First-principles data

Task: estimate the BEEF-vdW result for monoclinic Cu10Sn5Te13I2 in Cm, #8 (middle one of the dopant pairs) (remark: doubtful: the average over energy may be far from the value at the Fermi level itself, and can even change the other way).
Answer: near-Fermi-level density of states (DOS, window half-width ≈ 0.4 eV) 0.213 states/eV per atom